Computed values

the gas-phase ion-pair formation e⁻ + NOI → NO⁺ + I⁻ + e⁻ by ωB97M-V//ωB97X-D3(BJ) (remark: not checked against measurements) => thermodynamic threshold energy at 0 K 6.84 eV
IGZO (ZnInGaO4) (space group R3m), Ca_Zn, ordered structure, neutral defects, concentration 1 × 10²⁰ cm⁻³, directionally averaged by r2SCAN + T-matrix and Boltzmann transport (remark: this method missed its lab check; the real, disordered material conducts heat much less well) => kL (T = 300 K, boundary scattering length 20 nm) 5.38 W m-1 K-1, kL (T = 300 K, boundary scattering length 100 nm) 9.39 W m-1 K-1, kL (T = 300 K, boundary scattering length 1000 nm) 15.7 W m-1 K-1
cleavage of the Sc–O bond by aqueous F⁻ in the Sc(OH)2(H2O)-OSc(OH)2(H2O) cluster model of Sc2O3, 3 added explicit waters, c(etchant) = 1 mol/L, via initial addition of the new group to the metal by B3LYP-D4/C-PCM (remark: this method missed its lab check; the metal has fewer neighbors than in many solids, so may react far more easily than its film; the metal may hold too few waters; ωB97M-V's barriers on metals are below measured ones; forms with a further bridge, which can be much lower, were left out) => free energy difference at 25 °C between the two points that fix the ωB97M-V barrier (upper minus lower) 41.0 kJ/mol
bare AlN(10-10), band of the rock of CH3 bonded to N (mixed with the umbrella of CH3 bonded to Si; the highest in wavenumber of 4 such; one mode per cell) at the reacting site after the step SiMe3(NMe2) → SiMe3* + NMe2*, computational cell 0.9 nm² in area by r2SCAN+rVV10 (remark: not checked against measurements; the product may have lower forms) => per-cell infrared absorption intensity for light polarized normal to the surface 4.7 km/mol
α-quartz silicon(IV) oxide (space group P3221), Be_Si, net magnetization 1 μB (q = -1), 0 μB (q = -2) by r2SCAN (remark: such values missed their lab check) => ΔE_rel at q = -1, initial geometry q = -2 0.70 eV, Huang–Rhys factor for lattice relaxation after the charge-state change -2 → -1, evaluated in charge state -1 11, ħΩ (charge -1, -1/-2 configuration coordinate) 46 meV, ΔE_rel at q = -2, initial geometry q = -1 0.74 eV, Huang–Rhys factor for lattice relaxation after the charge-state change -1 → -2, evaluated in charge state -2 11, ħΩ (charge -2, -1/-2 configuration coordinate) 49 meV
the gas-phase dissociation AlMe3(SMe2)⁻ (in loosely held pieces) → AlMe3⁻ + Me2S by ωB97M-V//ωB97X-D3(BJ) (remark: not checked against measurements) => fragmentation energy at 0 K 1.19 eV
bare bixbyite In2O3(111) surface, ligand transfer O* + NbCl5 → O-NbCl4* + Cl*, which hands Cl to a top In atom (originally bonded to 5 O), periodic surface cell, 1.78 nm² in area by transition-state theory on ωB97M-V//r2SCAN+rVV10 (remark: not checked against measurements; a higher saddle may lie on the way) => log10 of the surface reaction rate constant in s⁻¹ at 150 °C, from the adsorbed state -0.3, log10 of the surface reaction rate constant in s⁻¹ at 250 °C, from the adsorbed state 2.0, log10 of the surface reaction rate constant in s⁻¹ at 350 °C, from the adsorbed state 3.6
amorphous HfF4 (a-HfF4), ligand transfer F* + Si(CH3)4 → CH3* + SiF(CH3)3, which hands CH3 to a top Hf atom (originally bonded to 6 F), periodic surface cell, 1.39 nm² in area by ωB97M-V//r2SCAN+rVV10 (remark: not checked against measurements; one site of one small amorphous model) => energy of adsorption before the reaction step (negative if bound) -0.53 eV, reaction energy from the separated reactants to the separated products 0.63 eV, energy of reaction from the isolated reactants to the adsorbed products, without desorption -0.41 eV, ΔE_des of the gaseous product 1.04 eV
adsorbed Ni 6-mer on O-modified Ru(0001) (2×2 adlayer, θ = 1/4, hcp threefold sites), most stable three-dimensional or standing geometry by r2SCAN+rVV10 (remark: the program warned about an electronic state; the slab's magnetism may be an artefact) => shortest Ni-Ni bond length in the cluster 2.22 Å, nearest-neighbor distance to a surface O atom 1.91 Å, qB(cluster) 0.94 e, sum of the Hirshfeld spin moments of the cluster atoms 4.7 μ_B, E_adh, frozen free-cluster reference (positive = bound) 10.82 eV
dissociative electron ionisation of an isolated TaCl2Br molecule into TaCl2⁺, atomic bromine and 2 outgoing electrons by r2SCAN-D4//ωB97X-D3(BJ) (remark: not checked against measurements; a ground state's spin is unsure) => thermodynamic threshold energy at 0 K 11.85 eV
decomposition of surface-bound CH3NCH2 to surface-bound CH3NCH and hydrogen adatom on W(110) by r2SCAN+rVV10//rev-vdW-DF2 (remark: the same calculation in rev-vdW-DF2 missed its lab check) => activation energy from the adsorbed reactant 0.28 eV, saddle-point energy with respect to the gaseous reactant -2.90 eV
water interstitial (H2O or 2 OH) in amorphous In-Ga-Zn oxide of atomic ratio In:Ga:Zn = 1:3:2, charge 0, as two hydroxyls, with O bonded to Ga at 1.91 Å, Zn at 2.05 Å, and O bonded to Zn at 2.03 Å, Zn at 2.06 Å, In at 2.17 Å by r2SCAN (remark: a learned potential made the glass) => ω_max of the defect (harmonic, host fixed) 3560 cm⁻¹, mean QTAIM charge of those O atoms -1.27 e
C(C)CHCHCHCH ring adsorbed on Rh(111) by rev-vdW-DF2 => shortest C-Rh distance (adsorbate C, surface Rh) 1.96 Å, longest C-C bond length in the adsorbate 1.49 Å
substitutional Cl at the Mo site 3.1 Å below the Si-terminated (112) surface of tetragonal MoSi2, off-site relaxation of Cl by rev-vdW-DF2 => z(Cl) − z(top atoms of clean surface) -2.67 Å, shift of Cl from its lattice site 0.98 Å, d_min(Cl–Si) 2.31 Å, atoms-in-molecules (AIM) charge of chlorine -0.93 e, Δr_max (host atoms) 0.71 Å
adsorbed titanium cluster of 5 atoms on clean α-Al2O3(0001), no chemical reaction with the support by rev-vdW-DF2 (remark: the same calculation in r2SCAN+rVV10 missed its lab check; a much lower form may have been missed) => energy of the heaped or upright form less the flat-lying form 1.02 eV
Si (001) (2×1 phase, H-capped elsewhere), band of the rock of SiH2 bonded to two Si (one mode per cell) at the reacting site before the step Cl* + H* → HCl(g) (with one atom from each of two neighbouring top atoms that aren't dimerised (SiH-Cl and SiH-H); each site atom also has an outer H), computational cell 2.4 nm² in area by rev-vdW-DF2 (remark: not checked against measurements; less sure, as it couples to atoms that were held) => per-cell infrared absorption intensity for light polarized normal to the surface 0.0 km/mol
ZnO:S (wurtzite, 2.08% of anion sites substituted), monodomain state, Zn48O47S cell at its equilibrium lattice parameters by LDA (remark: the same calculation in r2SCAN+rVV10 missed its lab check) => piezoelectric strain coefficient d33 11.5 pm/V, piezoelectric strain coefficient d31 -5.8 pm/V, piezoelectric strain coefficient d15 -13.9 pm/V, d33,f of a substrate-clamped film along the c axis 5.49 pm/V
amorphous In-Ga-Zn oxide (In:Ga:Zn = 2:1:3), H atom (neighbours Ga at 1.55 Å (which has 3 O), Zn at 1.98 Å (4 O); nearest O at 2.41 and 2.62 Å) at an O vacancy holding one H (charge 0; as H on metal; the missing O was bonded to 2 In, 1 Ga and 1 Zn; nearest metals In at 1.7 Å, In at 1.8 Å, Ga at 2.5 Å, Zn at 2.6 Å and Zn at 3.2 Å) by LAK on r2SCAN geometries (remark: a learned potential made the glass; this form is never the stable one in HSE06) => l = 0 component of the spin population in the atom's PAW augmentation sphere 0.009 electrons
gaseous Ta(C5Me5)(C7H7) (C7H7 has SMILES C1=CC=C[CH-]C=C1), from the crystal with space group Pnma, 4 formula units per primitive cell, an ordered model of a disordered crystal by r2SCAN on an unrelaxed geometry taken from a crystal => energy of the S = 3/2 state relative to the S = 1/2 state 284 kJ/mol
bare Cu(111) surface, (cyclopentadienyl)tris(dimethylamido)hafnium adsorbed on a full inhibitor layer of ethanethiol (bound by EtSH → C2H5S* + ½ H2; 6.1 per nm²), less one molecule per cell,, 1.48 nm² of surface per supercell by rev-vdW-DF2//r2SCAN+rVV10 (remark: not checked against measurements) => molecular E_ads, negative for exothermic adsorption -0.58 eV
gaseous SiCpH2, name: (cyclopentadienyl)dihydridosilicon by PBE0-D3(BJ)//ωB97X-D3(BJ) (remark: not checked against measurements) => vertical IE 7.59 eV, adiabatic ionisation potential (AIP) 6.11 eV, EA_vert 0.82 eV, AEA with rearrangement upon electron attachment 1.50 eV, VDE (rearranged anion) 2.21 eV
bare W(110) versus amorphous Si3N4 with 4.3 NH2 and 4.3 NH per nm², initial uptake of MoCl5 after the inhibitor HCOOH (100 Pa; a layer with a one-molecule gap in each cell wherever it stays), precursor at 10 Pa by transition-state theory on r2SCAN+rVV10 (no better than guessing on published processes) (remark: this method missed its lab check on sticking probabilities; first steps on ideal surfaces, not a film's selectivity; one patch of a glass that a learned potential made; the slab has a lower form; this approach missed its lab check on selectivity; uptake on Si3N4 may be too low) => log10 of the uptake rate ratio of W(110) to Si3N4 at 250 °C 5.0
N2H4 on fluorinated m-HfO2(-111), surface F density 18.3 × 10¹⁴ cm⁻², molecular adsorbate, areal density 0.76 nm⁻² by RPBE-D3//r2SCAN+rVV10 (remark: not checked against measurements; the surface is metastable, as it has a lower form; a bond of the surface opens) => E_ads (negative for stable adsorption) -1.30 eV
gas-phase reaction GaCl2(NHEt) → GaCl2(NH2) + C2H4 by CCSD(T)//PBE0-D3(BJ) (remark: not checked against measurements) => one-step enthalpy of the transition state relative to the reactants at 298 K 306.1 kJ/mol
fourth transition state in the aqueous cleavage of the Si-O bond of Si(OH)F2-OSiH3 (a cluster model of SiO2) by HF2⁻, 4 further explicit waters, etchant at 1 mol/L, associative path; at this point: Si-O breaks by ωB97M-V/SMD//B3LYP-D4 => Wiberg bond index of the Si–O bond to the leaving group 0.07, IAO atomic charge at the Si centre 2.03 e, q_IAO(leaving O) -0.91 e
ZrRhP (space group Pnma), after r2SCAN structural relaxation, unit cell with b < a < c by r2SCAN (remark: its Fermi surface is small, so slight doping could change this greatly) => G/A (ballistic) across (111) 0.0461 ×10¹⁵ S/m²
gaseous Ti(GeH3)Cl3, name: trichloro(germyl)titanium by binary-encounter-Bethe (BEB) theory on Hartree-Fock orbitals with an ωB97M-V threshold (remark: not checked against measurements; Hartree-Fock's electronic state may differ from DFT's) => electron collisional ionisation rate coefficient in a Maxwellian plasma with kT_e = 2 eV 2.7e-16 m³/s, electron collisional ionisation rate coefficient in a Maxwellian plasma with kT_e = 3 eV 2.7e-15 m³/s, electron collisional ionisation rate coefficient in a Maxwellian plasma with kT_e = 5 eV 2e-14 m³/s, electron collisional ionisation rate coefficient in a Maxwellian plasma with kT_e = 10 eV 1.1e-13 m³/s
TiN(001)/m-HfO2(010)/TiN(001) stack with 7.5 extra O atoms per nm², model's 50 O atoms bonded to four Hf in the monoclinic HfO2(010) in a stack by PBEsol on r2SCAN geometries (remark: atoms' shifts narrowly missed their lab check; one small model of the interface; the shift's zero is unsure by a few tenths of an eV) => mean ΔEB(O 1s) (initial state, relative to mean EB at 3–5.5 Å from the metal in monoclinic HfO2(010)) 0.23 eV, min. initial-state O 1s BE shift vs. the mean line in m-HfO2(010) at 3–5.5 Å from the metal -0.08 eV, upper end of the range of initial-state oxygen 1s XPS shifts from the mean peak position in monoclinic HfO2(010) at a distance of 3 to 5.5 Å from the metal 0.36 eV
OH-containing amorphous SiO2 (OH/Si molar ratio 1/6, cell composition Si36O75H6), reaction Si-O + NH3 → Si-NH2 + H-O of one molecule with one Si-O bond, reaction product at one 1.63 Å bond chosen for a low-energy saddle point, where the attacked Si had 4 O neighbours and the leaving O had 2 Si, its other bond lying at 138° to this one by r2SCAN+rVV10 (remark: the glass is a bond-switching model) => Bader charge on the attacked Si atom 3.22 e, AIM charge on the departing oxygen atom -1.52 e, Bader effective charge of the N atom originating from the molecule -1.61 e, AIM charge on the hydrogen atom being transferred 0.67 e
amorphous indium gallium zinc oxide with an atomic ratio of In:Ga:Zn = 2:3:1, O atom (bonded to 1 In and 2 Ga; 3.34 Å from the defect) at interstitial H (charge -1; as a hydroxyl; nearest metals Ga at 2.5 Å, Ga at 2.7 Å, In at 2.8 Å, In at 3.0 Å and Ga at 3.2 Å) by r2SCAN (remark: such values missed their lab check; a learned potential made the glass; it may ionize in a larger cell; metals trap two of the electrons, and in HSE06 such forms are almost never as stable as charge +1) => C_Q(¹⁷O) 4.20 MHz, EFG asymmetry parameter η 0.51
an isolated pair of neutral Ba and Os atoms, lowest electronic state found, classical scattering by the repulsive part of the potential, by centre-of-mass energy by scalar-relativistic LDA (remark: not checked against measurements) => σm at 100 eV 5.45 Å², σm at 300 eV 3.73 Å², σm at 1000 eV 2.21 Å², σm at 3000 eV 1.25 Å²
monoclinic HfO2 (P21/c) alloyed with La and Nb at 6.25% and 6.25% of the metal sites, respectively, fully relaxed, single Hf28La2Nb2O64 SQS by r2SCAN+rVV10 (remark: not checked against measurements) => ΔE relative to the polar Pca2_1 phase -22.5 meV per formula unit